Simulation summary

Task: estimate the HSE06 result for Ti₂WNbC₄ (space group P4mm).
Answer: density of states within about 0.2 eV of the Fermi level 0.284 states/eV per atom

Task: estimate the r2SCAN result for In₅AlSb₃As₃ (space group P3m1).
Answer: volume 30.8 Å³/atom

Q: What does rigid-ion Morse (force field) give for Ba2Sn3O8 (space group C2/m) (+1.5% biaxial strain in the (001) plane)?
A: The lowest optical phonon at the zone centre (negative if imaginary) is 82.47 cm⁻¹.

Q: What does vdW-DF-cx give for SbCrO₃ (space group R3c)?
A: The computed band gap is 1.24 eV.

Q: What does HSE06 give for Cs₃Au₂I (space group Immm) (ε_[001] = -2%, uniaxial)?
A: The computed band gap is 3.27 eV.

Q: What does PBEsol give for Ag2CoAl3 (space group P4/mmm)?
A: The elastic constant C13 is 112.4 GPa, the elastic constant C33 is 141.0 GPa, the elastic constant C44 is 69.61 GPa, the largest spin moment on one atom is 0.591 μB, the Poisson's ratio (Hill average) is 0.323 and the longitudinal speed of sound in a polycrystal is 5.383 km/s.

Task: estimate the HSE06 result for L10 NiFe (biaxially strained by +1.5% in the (110) plane) (remark: doubtful: it relaxed to a cell whose proportions differ from the given one's by over 8%; without LO-TO splitting).
Answer: highest zone-center phonon frequency 249 cm-1

Q: What does r2SCAN give for VCu₂ (space group P6/mmm)?
A: The density of states within about 0.2 eV of the Fermi level is 0.358 states/eV per atom, the mean Fermi velocity is 3.926 10⁵ m/s, the Drude plasma energy (mean over directions) is 3.901 eV, the Drude plasma energy (in the basal plane) is 2.102 eV, the Drude plasma energy (along c) is 6.068 eV and the resistivity times mean free path, ρλ (mean over directions) is 16.89 10⁻¹⁶ Ω m².

Task: estimate the rev-vdW-DF2+SOC result for VNiPt2 (space group P4/mmm).
Answer: density of states within about 0.2 eV of the Fermi level 1.017 states/eV per atom, largest spin moment on one atom 1.151 μB and largest orbital moment on one atom, in size 0.027 μB

Task: estimate the optB88-vdW result for Rb2MgCdF6 (space group Fm-3m).
Answer: mean electron effective mass 0.53 m_e

Q: What does PBE0-1/3 give for Cs3Ga3SbAs2H3 (space group R3)?
A: The volume is 25.7 Å³/atom.

Task: estimate the r2SCAN-L result for NbCuAg (space group P6₃/mmc).
Answer: density of states within about 0.2 eV of the Fermi level 0.333 states/eV per atom

Task: estimate the r2SCAN result for Cs3SbTe3 (space group R3m).
Answer: lowest optical phonon at the zone centre (negative if imaginary) 31.68 cm⁻¹

Q: What does r2SCAN give for CdBe4S2Se3 (space group Imm2) (+1.5% uniaxial strain along [010])?
A: The static dielectric constant is 8.7.

Task: estimate the LAK result for Ga₂GeTe (space group I4̄2d).
Answer: computed smallest direct gap 0.949 eV

Task: estimate the r2SCAN result for Mg4ZnO5 (space group I4/mmm) (at 3 GPa).
Answer: lattice constant a 2.963 Å, lattice constant c 20.95 Å, density 4.381 g/cm³, mean distance to the nearest neighbour 2.084 Å, shortest distance from Zn to its first shell of neighbours 2.095 Å and longest distance from Zn to its first shell of neighbours 2.125 Å

Task: estimate the r2SCAN+D3(BJ) result for 1T-tin disulfide.
Answer: volume 23.0 Å³/atom

Q: What does r2SCAN+SOC give for SnGe₄C₇ (space group P3m1)?
A: The density of states within about 0.4 eV of the Fermi level is 0.164 states/eV per atom.

Task: estimate the HSEsol+SOC result for Pd₃Ag (space group Pmm2).
Answer: volume 15.0 Å³/atom

Task: estimate the PBEsol+D3(BJ) result for CsLiTe (space group P4/nmm).
Answer: mean electron effective mass 0.57 m_e

Task: estimate the PBEsol result for Ga₄BAs₅ (space group I4̄m2) (+2% strain along [100], no Poisson relaxation).
Answer: energy relative to the unstrained cell 3.706 meV/atom and uniaxial stress, positive in tension 2.819 GPa

Task: estimate the PBEsol result for NaBaLaCl₆ (space group P3) (remark: doubtful).
Answer: hole mass (harmonic mean over directions) 1.018 m_e

Task: estimate the HSE06 result for zinc-blende Si₀.₅Ge₀.₅ (biaxially strained by +1.2% in the (111) plane).
Answer: volume 21.8 Å³/atom

Q: What does HSE06 give for TiPtCu2 (space group P4/mmm) (on the lattice of HfPtCu2)?
A: The computed band gap is 0.00 eV.